Q: What does r2SCAN give for CuRh₂Se₄ in Fd3̄m, No. 227?
A: The ε1 at 633 nm is 8.9 and the imaginary part of the relative permittivity at 633 nm is 15.

Q: What does r2SCAN give for Y4Pt3Cu in Pmm2?
A: The ε1 at 633 nm is -2.0 and the imaginary part of the relative permittivity at 633 nm is 9.8.

Task: estimate the r2SCAN result for La₂GaSi in Amm2, No. 38.
Answer: ε1 at 633 nm 6.9 and imaginary part of the relative permittivity at 633 nm 17

Task: estimate the r2SCAN result for Sc₃SbSe₂ in C2/c, No. 15.
Answer: ε1 at 633 nm 4.5 and imaginary part of the relative permittivity at 633 nm 5.9

Q: What does r2SCAN give for SrAu₄In₅ in C2/m, No. 12?
A: The ε1 at 633 nm is -12 and the imaginary part of the relative permittivity at 633 nm is 22.

Task: estimate the r2SCAN result for Ca₃InGa₂ in P4/mmm, No. 123.
Answer: ε1 at 633 nm -12 and imaginary part of the relative permittivity at 633 nm 12

Task: estimate the r2SCAN+rVV10 result for La₄PSeS₂ in P2/m, No. 10.
Answer: ε1 at 633 nm 0.46 and imaginary part of the relative permittivity at 633 nm 1.5

Q: What does r2SCAN give for Sc₂HfAs₂ in P4/mbm, No. 127?
A: The ε1 at 633 nm is 6.6 and the imaginary part of the relative permittivity at 633 nm is 16.

Q: What does r2SCAN give for CaCuZnAl in R3m?
A: The ε1 at 633 nm is -7.7 and the imaginary part of the relative permittivity at 633 nm is 8.8.

Task: estimate the r2SCAN result for Sc₄SeS₄ in C2/m, No. 12.
Answer: ε1 at 633 nm 2.1 and imaginary part of the relative permittivity at 633 nm 1.8

Q: What does r2SCAN give for Ti₃TaRu₄ in I4/mmm, No. 139?
A: The ε1 at 633 nm is 24 and the imaginary part of the relative permittivity at 633 nm is 30.

Task: estimate the r2SCAN result for Y₂ScAu₆ in C2/m, No. 12.
Answer: ε1 at 633 nm -0.44 and imaginary part of the relative permittivity at 633 nm 16

Task: estimate the r2SCAN result for YbRu₂P₂ in I4/mmm, No. 139.
Answer: ε1 at 633 nm 7.2 and imaginary part of the relative permittivity at 633 nm 15

Q: What does r2SCAN+rVV10 give for BaCuBi₂ in Cmcm, No. 63?
A: The ε1 at 633 nm is 2.2 and the imaginary part of the relative permittivity at 633 nm is 12.

Q: What does r2SCAN give for NiPd₃Ge₄ in Pm, No. 6?
A: The ε1 at 633 nm is 2.2 and the imaginary part of the relative permittivity at 633 nm is 23.

Task: estimate the r2SCAN result for Ti₃Mn₃SiAs₂ in P6̄2m, No. 189.
Answer: ε1 at 633 nm 0.71 and imaginary part of the relative permittivity at 633 nm 27

Task: estimate the r2SCAN result for CaPd₂Pt₃ in P6/mmm, No. 191.
Answer: ε1 at 633 nm -12 and imaginary part of the relative permittivity at 633 nm 21

Task: estimate the r2SCAN result for HfRu₂Zn in P4/mmm, No. 123.
Answer: ε1 at 633 nm 0.98 and imaginary part of the relative permittivity at 633 nm 9.1

Q: What does r2SCAN give for V₂Ni₃Rh₃ in Pmmm, No. 47?
A: The ε1 at 633 nm is -9.0 and the imaginary part of the relative permittivity at 633 nm is 50.

Q: What does r2SCAN give for CaIn in Cmmm, No. 65?
A: The ε1 at 633 nm is -7.0 and the imaginary part of the relative permittivity at 633 nm is 14.

Q: What does r2SCAN give for Ti₄Ir₅Zn in P4/mmm, No. 123?
A: The ε1 at 633 nm is 9.9 and the imaginary part of the relative permittivity at 633 nm is 26.

Q: What does r2SCAN give for YPd₈Ag₂ in C2/m, No. 12?
A: The ε1 at 633 nm is -4.2 and the imaginary part of the relative permittivity at 633 nm is 23.

Q: What does r2SCAN give for BaMgTl in P4/nmm, No. 129?
A: The ε1 at 633 nm is 1.4 and the imaginary part of the relative permittivity at 633 nm is 14.

Task: estimate the r2SCAN result for Zr₆AlC₄ in Cmcm, No. 63.
Answer: ε1 at 633 nm 7.0 and imaginary part of the relative permittivity at 633 nm 14

Q: What does r2SCAN give for V6MnGe in Pm-3?
A: The ε1 at 633 nm is -6.2 and the imaginary part of the relative permittivity at 633 nm is 29.

Task: estimate the r2SCAN result for CaYB₁₂ in P4/mmm, No. 123.
Answer: ε1 at 633 nm 4.3 and imaginary part of the relative permittivity at 633 nm 0.95

Q: What does r2SCAN give for MgPd₂Zn in P4/mmm, No. 123?
A: The ε1 at 633 nm is -8.0 and the imaginary part of the relative permittivity at 633 nm is 11.

Task: estimate the r2SCAN+rVV10 result for Ta2NiS5 in Cmcm.
Answer: ε1 at 633 nm 12 and imaginary part of the relative permittivity at 633 nm 10

Task: estimate the r2SCAN result for Sc₄AsTe₃ in I4/mmm, No. 139.
Answer: ε1 at 633 nm 4.8 and imaginary part of the relative permittivity at 633 nm 3.5

Task: estimate the r2SCAN result for ScCu₈Zn₄ in I4/mmm, No. 139.
Answer: ε1 at 633 nm -14 and imaginary part of the relative permittivity at 633 nm 11

Q: What does r2SCAN give for Mg₃WIr₄ in P4/mmm, No. 123?
A: The ε1 at 633 nm is 8.4 and the imaginary part of the relative permittivity at 633 nm is 22.

Q: What does r2SCAN give for MgRh3B in Amm2?
A: The ε1 at 633 nm is -2.9 and the imaginary part of the relative permittivity at 633 nm is 16.